At the HSE level, a titanium–magnesium defect pair (Ti(Hf)–Mg(Hf)) in monoclinic hafnium dioxide in P21/c, #14 (charge -1, spin 1/2, about C1 symmetry, nucleus: Hf with 7 O at 2.03 to 2.23 Å, 2.17 Å from the atom with the most spin) (remark: this charge is never the stable one; the isotropic part lacks core polarization) shows a principal component of A(¹⁷⁷Hf) with the smallest absolute value of -17.7 MHz, an intermediate-magnitude principal value of the ¹⁷⁷Hf hyperfine tensor of -18.3 MHz and a ¹⁷⁷Hf HFC principal value A_ii (greatest in magnitude) of -20.5 MHz.

At the HSE level, a vacancy–yttrium defect pair (V(O)–Y(Zr)) in hafnium zirconate (HfZrO4) in Pc, #7 (polar orthorhombic phase, Hf and Zr in alternate (001) planes, charge +2, spin 1/2, on the O site with 1 Hf and 2 Zr at a mean 2.11 Å, about C1 symmetry, nucleus: Hf with 7 O at 2.07 to 2.24 Å, 2.11 Å from the atom with the most spin) (remark: the isotropic part lacks core polarization) shows a principal component of A(¹⁷⁷Hf) with the smallest absolute value of -15.4 MHz, an intermediate-magnitude principal value of the ¹⁷⁷Hf hyperfine tensor of -15.5 MHz and a ¹⁷⁷Hf HFC principal value A_ii (greatest in magnitude) of -16.7 MHz.

According to HSE, a titanium dopant on a hafnium site in hafnon (hafnium(IV) silicate) (charge -2, spin 1, about Cs symmetry, nucleus: Hf with 8 O at 2.06 to 2.36 Å, 3.51 Å from the atom with the most spin) (remark: hardly checked against measurements for such a metal; the isotropic part lacks core polarization) has a principal component of A(¹⁷⁷Hf) with the smallest absolute value of 4.50 MHz, an intermediate-magnitude principal value of the ¹⁷⁷Hf hyperfine tensor of 4.76 MHz and a ¹⁷⁷Hf HFC principal value A_ii (greatest in magnitude) of 4.98 MHz.